Calculations on L10 titanium aluminide (at p = 6 GPa) with PBE yield a wavenumber of the lowest-lying optical phonon at the Brillouin zone centre (negative if imaginary) of 281.9 cm⁻¹.
Calculations on SnGeO4 (Cmmm) (-0.75% uniaxial strain along [010]) with PET-MAD-S 1.6 (machine-learned potential) yield a wavenumber of the lowest-lying optical phonon at the Brillouin zone centre (negative if imaginary) of 134.8 cm⁻¹.
Calculations on ReSeO6 (P6/mmm) with PET-OMAD-S (machine-learned potential) yield a wavenumber of the lowest-lying optical phonon at the Brillouin zone centre (negative if imaginary) of -274.7 cm⁻¹.
With PBEsol, we obtain for the strontium magnesium iron hydride SrMgFeH₆ (F4̄3m, No. 216) (remark: doubtful) a wavenumber of the lowest-lying optical phonon at the Brillouin zone centre (negative if imaginary) of 142.9 cm⁻¹.
Calculations on W2Nb3 (Fmmm) with PET-OMAD-S (machine-learned potential) yield a wavenumber of the lowest-lying optical phonon at the Brillouin zone centre (negative if imaginary) of 65.68 cm⁻¹.
With PET-OMat-S (machine-learned potential), we obtain for Ni₂HgSn intermetallic (P6̄m2, No. 187) a wavenumber of the lowest-lying optical phonon at the Brillouin zone centre (negative if imaginary) of 44.78 cm⁻¹.
With PBE, we obtain for a sheet of Sb2Se2Te a wavenumber of the lowest-lying optical phonon at the Brillouin zone centre (negative if imaginary) of 44.10 cm⁻¹.
Calculations on Zr3GeO8 (Cm) with SevenNet-0 (machine-learned potential) yield a wavenumber of the lowest-lying optical phonon at the Brillouin zone centre (negative if imaginary) of -85.14 cm⁻¹.
With SevenNet-0 (machine-learned potential), we obtain for Cd₄As₂S (P3m1, No. 156) a wavenumber of the lowest-lying optical phonon at the Brillouin zone centre (negative if imaginary) of 24.83 cm⁻¹.
With PET-OMat-S (machine-learned potential), we obtain for Sn₃C₂Ge (P3m1, No. 156) a wavenumber of the lowest-lying optical phonon at the Brillouin zone centre (negative if imaginary) of 50.72 cm⁻¹.
Calculations on Co₂FeCd intermetallic (P4/mmm, No. 123) with MACE-MPA-0 (machine-learned potential) yield a wavenumber of the lowest-lying optical phonon at the Brillouin zone centre (negative if imaginary) of 120.2 cm⁻¹.
With Tersoff (force field), we obtain for WZ gallium(III) arsenide (+3.6% [0001] uniaxial strain, lateral dimensions fixed) a wavenumber of the lowest-lying optical phonon at the Brillouin zone centre (negative if imaginary) of 89.83 cm⁻¹.
Calculations on the cadmium indium aluminum oxide CdInAlO₄ (R3m, No. 160) (-1.5% uniaxial deformation along [0001]) with PBEsol yield a wavenumber of the lowest-lying optical phonon at the Brillouin zone centre (negative if imaginary) of 68.47 cm⁻¹.
With PBE, we obtain for RuCoSi4 (P4/mmm) a wavenumber of the lowest-lying optical phonon at the Brillouin zone centre (negative if imaginary) of 133.7 cm⁻¹.
With LDA, we obtain for the tungsten molybdenum telluride WMoTe₄ (P6̄m2, No. 187) a wavenumber of the lowest-lying optical phonon at the Brillouin zone centre (negative if imaginary) of 27.76 cm⁻¹.
With PET-OMat-S (machine-learned potential), we obtain for a sheet of SbI3 (-0.8% biaxial strain in its plane) a wavenumber of the lowest-lying optical phonon at the Brillouin zone centre (negative if imaginary) of 27.70 cm⁻¹.
Calculations on a sheet of AlCl3 (-2% biaxial strain in its plane) with PET-MAD-S 1.6+D3(BJ) (machine-learned potential) yield a wavenumber of the lowest-lying optical phonon at the Brillouin zone centre (negative if imaginary) of 121.0 cm⁻¹.
With PBE, we obtain for the hafnium tantalum nitride HfTaN₂ (P6̄m2, No. 187) a wavenumber of the lowest-lying optical phonon at the Brillouin zone centre (negative if imaginary) of 113.9 cm⁻¹.
With LDA, we obtain for ZnCd3Te4 (P-43m) a wavenumber of the lowest-lying optical phonon at the Brillouin zone centre (negative if imaginary) of 38.88 cm⁻¹.
With PBEsol, we obtain for the indium copper oxide InCu₇O₄ (C2/m, No. 12) ((001)-plane biaxial strain: +1.5%) a wavenumber of the lowest-lying optical phonon at the Brillouin zone centre (negative if imaginary) of 32.76 cm⁻¹.
Calculations on SiTeO₄ (Cmmm, No. 65) with PBEsol yield a wavenumber of the lowest-lying optical phonon at the Brillouin zone centre (negative if imaginary) of 92.38 cm⁻¹.
Calculations on SnGe₂Si₃N₈ (Pm, No. 6) ((010)-plane biaxial strain: -2.4%) with r2SCAN yield a wavenumber of the lowest-lying optical phonon at the Brillouin zone centre (negative if imaginary) of 93.11 cm⁻¹, a relative permittivity εr (electronic contribution, averaged over directions) of 4.617 and a direction-averaged n(0) of 2.149.
With Tersoff (force field), we obtain for SiGe (R3̄m, No. 166) ((0001)-plane biaxial strain: +1%) a wavenumber of the lowest-lying optical phonon at the Brillouin zone centre (negative if imaginary) of 140.1 cm⁻¹.
With SevenNet-0 (machine-learned potential), we obtain for the barium aluminum zirconium oxide BaAl₂ZrO₆ (R32, No. 155) a wavenumber of the lowest-lying optical phonon at the Brillouin zone centre (negative if imaginary) of -227.8 cm⁻¹.